DFT results

Calculations on Co1 Lu2 O14 S2 Te2 (P-1, #2) with r²SCAN+U yield a cell volume per atom of 14.2 A^3/atom.
Calculations on Au1 C1 Cr1 Y2 (P4/mmm, #123) with r2SCAN meta-GGA yield an EFG Vzz (C) of -2.80 ×10²¹ V/m² and a quadrupole asymmetry parameter for carbon of 0.00.